Calculated properties

Within GW (G₀W₀@PBE), monoclinic ordered GeS$_{0.5}$Te$_{0.5}$ (space group Cm) ((100) in-plane biaxial strain of -1.5%) is found to have a calculated direct band gap of 0.470 eV.
Within rSCAN, hexagonal WRu$_{3}$ (space group P6$_{3}$/mmc) is found to have an average DOS within approximately ±0.2 eV of the Fermi level of 0.993 states/eV per atom.
8H-SiC (space group P63mc) was studied in HSE06@PBE, where its calculated band-gap energy equals 2.69 eV. In experiments on it, the band gap is 2.86 eV (8H, indirect, exciton gap).
Within DFT (PBEsol), cubic TaNiSi (space group F$\bar{4}$3m) (at the lattice parameters of VNiSi) is found to have a minimum optical phonon frequency ω$_{min}$ at the Γ point (imaginary modes negative) of 289.8 1/cm.
rhombohedral ordered Al$_{0.25}$Ga$_{0.75}$As$_{0.25}$P$_{0.75}$ (space group R3m) was studied in DFT (PBEsol), where its cell volume per atom equals 20.8 A^3/atom.
rhombohedral AgCu$_{2}$Al (space group R$\bar{3}$m) (4 GPa) was studied in optB88-vdW, where its average DOS within approximately ±0.2 eV of the Fermi level equals 0.267 states/eV per atom.
Within TPSS, monoclinic Pb$_{3}$ZrHf$_{2}$O$_{9}$ (space group Pm) is found to have a calculated direct band gap of 2.853 eV.
Within DFT (PBEsol), CrPtO2 (space group C2/m) (-2% biaxial strain in the (010) plane) is found to have a cell volume per atom of 10.5 A^3/atom.